DFT results

Crystal; Symmetry; System; Method; Remark; Formation energy [eV]
Cu2AgNi; P4/mmm; neutral Ni on the Cu site, 32-atom simulation cell, with respect to the elemental phases; MS0; doubtful: it includes the strain energy of another functional's geometry; 0.38
Cu6Pt; R-3m; neutral vacant Pt site, Cu-rich limit, 28-atom supercell; PBEsol; -; 1.16
Ti2TaAl9; Fmmm; neutral H interstitial, 36-atom cell, from the pure elements; r²SCAN; -; 0.21
GeSi2; P63/mmc; neutral native Ge interstitial, Si-rich limit, 36-atom supercell; LDA; doubtful: it includes the strain energy of another functional's geometry; 2.55
TiHfSc14; Amm2; neutral vacant Sc site (site 1 of 7), 32-atom simulation cell, with respect to the elemental phases; r²SCAN; -; 1.92
NiIr3La2P4; P-4m2; neutral vacant Ir site (5-fold site), 40-atom simulation cell, with respect to the elemental phases; PBEsol; -; 2.17
Ag3NaK2C6N6; P-31m; neutral native K interstitial, 54-atom simulation cell, with respect to the elemental phases; LDA; doubtful: it includes the strain energy of another functional's geometry; -1.36
Cu4PtLa; F-43m; neutral vacant La site, 24-atom simulation cell, with respect to the elemental phases; r²SCAN+SOC; -; 3.71
GaAgLa4; P4/mcc; neutral Ga on the La site, 24-atom simulation cell, with respect to the elemental phases; HSE06; doubtful: it includes the strain energy of another functional's geometry; -0.38
Al8LaMg3; P3; neutral Mg on the Al site (site 1 of 4), 36-atom simulation cell, with respect to the elemental phases; r²SCAN+SOC; -; 0.26
InScYN3; P2/m; neutral In on the Y site, 24-atom simulation cell, with respect to the elemental phases; HSE06; doubtful: it includes the strain energy of another functional's geometry; 4.21
Al5PSb4; Imm2; neutral Sb on the P site, 70-atom simulation cell, with respect to the elemental phases; vdW-DF-cx; doubtful: it includes the strain energy of another functional's geometry; 0.77